{"formula": "bare C54-TiSi2(001)", "case": "recoil ejection of Ti from the surface, Ti launched straight out along the surface normal, E_recoil = 7.239 eV, 2×Ti-Ti + 8×Ti-Si bonds, 0.07 Å under the highest atom, A = 1.57 nm², T = 0 K, one run", "xc": "r²SCAN molecular dynamics", "maximum restoring force on the Ti atom [eV/Å]": 2.87, "displacement of Ti along the outward surface normal at the maximum restoring force [angstrom]": 0.61, "angle between the flight direction and the surface normal as the Ti comes clear [degrees]": 15, "E_∥ of Ti as it clears the surface [eV]": 0.04, "total kinetic energy of the slab atoms at the moment the Ti comes clear [eV]": 0.46, "maximum atomic displacement in the slab as the Ti atom clears the surface [angstrom]": 0.37}
{"formula": "initially bare TiN(100), with N replaced by 2 O at 5.6 per nm²", "case": "recoil ejection of Ti from the surface, kick along the outward normal to the Ti atom, which has 1 Ti-N and 4 Ti-O bonds to the surface and is outermost, 0.71 nm² cell at 0 K, one trajectory after a recoil of 14.67 eV", "xc": "r²SCAN molecular dynamics", "maximum restoring force on the Ti atom [eV/Å]": 6.84, "displacement of Ti along the outward surface normal at the maximum restoring force [angstrom]": 1.07, "angle between the flight direction and the surface normal as the Ti comes clear [degrees]": 5, "E_∥ of Ti as it clears the surface [eV]": 0.01, "total kinetic energy of the slab atoms at the moment the Ti comes clear [eV]": 1.23, "maximum atomic displacement in the slab as the Ti atom clears the surface [angstrom]": 1.08}